Simulation summary

Formula & Space group & System & Method & Remark & Result \\
\hline
the gas-phase reaction Si(CH3)3(OCH3) + Si(OOH)(OSiH3)3 → Si(CH3)3(OOSi(OSiH3)3) + CH3OH & - & second reactant: a molecular model of a hydroperoxide; surface modeled: silica & PBE0-D3(BJ)//ωB97X-D3(BJ) & not checked against measurements & heat of reaction ΔH at 298 K -11.4 kJ mol⁻¹ \\
hexagonal Ru & #194 & densely packed steps that alternate between A and B on the (0001) facet, stepped (0 1 -1 12) face without reconstruction, monolayer steps, 14.0 Å terrace width, two alternating steps averaged, mean of the 9-coordinate Ru atoms counting bonds up to 3.15 Å & PBEsol & - & z − z_bulk (z along the outward normal of the vicinal surface) -0.08 Å; mean bond-length relaxation (d − d_bulk)/d_bulk -1.1 %; occupied d-band center relative to the Fermi level -2.78 eV \\
amorphous Al2O3 on amorphous Si3N4 & - & O atom (bonded to 2 Si at 1.61 to 1.69 Å with an angle of 139°; 0.6 Å into the amorphous Si3N4 from the interface) in a stack & r²SCAN ΔSCF on HSE06 geometries & atoms' shifts narrowly missed their lab check; one small model of the interface; the band offset between the layers probably has the wrong sign & O 1s binding energy shift relative to the average inside the amorphous Al2O3 0.50 eV \\
amorphous InGaZnO_x (In/Ga/Zn molar ratio 1/1/2) & - & In atom (bonded to 6 O; 2.75 Å from the defect) at interstitial H (charge -1; as a hydroxyl; nearest metals Zn at 2.4 Å, Zn at 2.5 Å, In at 2.7 Å, Zn at 2.8 Å and Zn at 3.3 Å) & r2SCAN & such values missed their lab check, which had only other elements; a learned potential made the glass; metals trap two of the electrons, and in HSE06 such forms are almost never as stable as charge +1; includes a lasting rearrangement of the glass & ¹¹⁵In quadrupolar coupling constant C_Q -193 MHz; asymmetry parameter of the nuclear quadrupole interaction 0.49 \\